Ba₂BrSn [C2/m] by r2SCAN+rVV10 => plasma frequency 0.52 eV, vF,rms 2.56 ×10⁵ m/s, bulk resistivity × electron mean free path 496 ×10⁻¹⁶ Ω m², min. plasma freq. 0.36 eV, Drude plasma energy (maximum over directions) 0.60 eV, electrical resistivity times electron mean free path (ρ·λ) for transport along the best axis 358 ×10⁻¹⁶ Ω m²